Simulation summary

At the HSE06 on r²SCAN+rVV10 geometries level, Te-alloyed polar Pca2₁ ZrO₂ with Te on 6.25% of cation sites (zero stress, one Zr₃₀Te₂O₆₄ SQS supercell, best unconstrained minimum-energy path found for switching 32 f.u.) (remark: not checked against measurements) shows a switching barrier Eb of 57.8 meV per formula unit.
According to r²SCAN+rVV10, polar orthorhombic (Pca21) Hf0.5Zr0.5O2 with La on 6.25% of the cation sites, Ge on 3.12% of the cation sites and compensating vacancies on 1.56% of the O sites (stress-free, one quasi-random Zr15Hf14La2GeO63 cell, uniform polarization reversal with oxygen crossing the cation planes, through Pbcm) (remark: not checked against measurements) has a switching barrier Eb of 138.4 meV per formula unit, a ΔE between final and initial polarization states, E_final − E_initial, with dopants kept on their original sites of 32.2 meV per formula unit and a ½ΔP on switching, c-axis component of 69.5 μC/cm2.
According to DFT (LDA), wurtzite-structure AlN containing 25 at.% magnesium and 12.5 at.% tantalum relative to total cations (σ = 0, Al₃₀Mg₁₂Ta₆N₄₈ SQS (one configuration), homogeneous P reversal, wurtzite → h-BN-like → inverted wurtzite) (remark: not checked against measurements) has a switching barrier Eb of 45.1 meV per formula unit, a ΔE between final and initial polarization states, E_final − E_initial, with dopants kept on their original sites of -0.6 meV per formula unit and a ½ΔP on switching, c-axis component of 122.1 μC/cm2.
According to DFT (r2SCAN), polar orthorhombic (Pca21) ZrO2 with Zn on 6.25% of the cation sites and compensating vacancies on 3.12% of the O sites (stress-free, one quasi-random Zr30Zn2O62 cell, uniform polarization reversal through the tetragonal structure) (remark: not checked against measurements) has a switching barrier Eb of 14.4 meV per formula unit, a ΔE between final and initial polarization states, E_final − E_initial, with dopants kept on their original sites of 1.1 meV per formula unit and a ½ΔP on switching, c-axis component of 42.8 μC/cm2.